Computed values

Crystal; Case; Theory; Remark; Adsorption-induced vacuum level shift ΔE_vac (relative to the surface without adsorbate) [eV]
α-cristobalite SiO2(101) surface with 4.9 single silanol groups per nm²; adsorbed product of the step O-Ga(NMe2)2* + H → O-Ga(NMe2)* + HNMe2 (earlier: Ga(NMe2)3 monomer binds at O-H and loses NMe2 as HNMe2), θ = 0.61 nm⁻²; r²SCAN on r²SCAN+rVV10 geometries; the product may have lower forms; -0.49